Hf2ZrN2 in R3m, at 5 GPa by GGA-PBEsol → volume per atom 13.5 A^3/atom
Au2Se4SnSr in I222, no. 23 by r²SCAN → volume per atom 28.8 A^3/atom
Nb2TiN3 in Immm by PET-OMat-S (machine-learned potential) → volume per atom 10.6 A^3/atom
MnNa2SnTe4 in P-4, no. 81 by PET-OMat-S+D3(BJ) (machine-learned potential) (remark: doubtful: it relaxed to a cell whose proportions differ from the given one's by over 8%) → volume per atom 32.5 A^3/atom